First-principles data

We ran SOGGA on the (100) surface plane of Zn2NBr (No. 33) (9.3 Å film) (remark: doubtful: it includes the strain energy of another functional's geometry) and found that its surface energy is 0.68 J/m².
We ran PET-OMAD-S (machine-learned potential) on the (10-11) surface plane of WRh3 (No. 194) (12.7 Å film) and found that its surface energy is 2.92 J/m².
When the (11-20) surface plane of ScRu2CoGa4 (No. 166) (6.4 Å film) is calculated with GGA-PBEsol, the surface energy is 1.60 J/m².
When the (0001) surface plane of IrCo (No. 166) (8.3 Å film) is calculated with PET-OMat-S (machine-learned potential), the surface energy is 1.77 J/m².